DFT results

a dielectric-dependent hybrid with spin–orbit coupling predicts that β-Al0.5Ga1.5O3/β-Al1.5In0.5O3 on β-Ga2O3(010) (remark: this method failed a lab check: barrier for holes) has a valence band discontinuity ΔEv (positive if higher in β-Al0.5Ga1.5O3) of 0.304 eV.

HSE06 with spin–orbit coupling gives the Zn0.875Cd0.125O/ZnO interface, (0001) orientation, at the in-plane lattice constant of GaN (remark: this method failed a lab check: barrier for holes) a valence band discontinuity ΔEv (positive if higher in Zn0.875Cd0.125O) of 0.0503 eV.